r²SCAN+rVV10 run on YSn₃ [Pm3̄m, no. 221], (111) slab, 13.3 Å thick film finished: vacuum work function = 3.9 eV